Computed values

MoAgCl6 in No. 148, +2% uniaxial strain along [1-100] by BEEF-vdW → density of states N(E) averaged over approximately EF ± 0.2 eV 0.624 states/eV per atom, DOS spin polarization near EF 99.97 %, largest single-site spin moment (m_max) 0.927 μ_B
SrCa3Rh2Ag2N2 in No. 69 by r2SCAN meta-GGA → enthalpy of formation -0.58 eV/atom